SrNiH6 (space group R-3m) by PBEsol => bulk modulus 41 GPa
Lu2OSeF2 (space group R-3m), -1% biaxial strain in the (11-20) plane by SevenNet-l3i5 (machine-learned potential) => energy relative to the unstrained cell 1.596 meV/atom, mean in-plane stress, positive in tension -1.747 GPa
TaScSr₂O₆ (space group P4/mmm) by HSE06 => energy of formation -3.31 eV/atom
ZrNbN2 (space group P4/mmm) by PBEsol => volume 11.1 Å³/atom
RbTaSCl4 (space group C2) by r²SCAN50 => theoretical smallest direct gap 6.381 eV
GaIn₂BAs₄ (space group Pmm2) by PET-OMAD-S (machine-learned potential) => volume 22.7 Å³/atom
ZnAgHfMg (space group F-43m) by HSE06 => elastic constant C44 66.48 GPa, Poisson's ratio (Hill average) 0.296, longitudinal speed of sound in a polycrystal 4.217 km/s, transverse speed of sound in a polycrystal 2.269 km/s, elastic Debye temperature 286.7 K
AlInTaHf (space group P4mm) by MS2 => density of states within about 0.2 eV of the Fermi level 0.489 states/eV per atom
RhClIBr (space group C2) by r²SCAN+D3(BJ) => energy of formation -0.76 eV/atom
CN (space group Pnnm) by DD-r²SCANH => theoretical band gap 5.64 eV
Cd2Zn2Se3Te (space group Pm) by HSE06 => theoretical band gap 1.70 eV
Ga₂MgSe₂Te₂ (space group P1) by r2SCAN => lattice constant a 5.965 Å, lattice constant b 6.034 Å, lattice constant c 6.982 Å, density 4.697 g/cm³, mean distance to the nearest neighbour 2.511 Å
Li3HF2 (space group Immm) by r2SCAN => density 2.066 g/cm³, mean distance to the nearest neighbour 1.992 Å, lattice constant a 2.824 Å, lattice constant b 4.006 Å, lattice constant c 8.500 Å, mean distance from the Li site to its 6 nearest neighbours 2.001 Å
GaGeP (space group P3m1) by PET-MAD-S 1.6 (machine-learned potential) => elastic constant C44 39.65 GPa, Poisson's ratio (Hill average) 0.243, Vickers hardness (empirical estimate) 6.787 GPa, longitudinal speed of sound in a polycrystal 5.398 km/s, transverse speed of sound in a polycrystal 3.146 km/s, elastic Debye temperature 375.8 K
PdIn (space group Pm-3m), +1.6% uniaxial strain along [110] by HSE06 => theoretical band gap 0.00 eV; vs experiment: unstrained PdIn (B2, Pm-3m): band gap 0 eV (a metal, no gap)
IrIn6 (space group P4/mmm), +3% biaxial strain in the (110) plane, other dimensions held by r²SCAN+SOC => density of states within about 0.2 eV of the Fermi level 0.484 states/eV per atom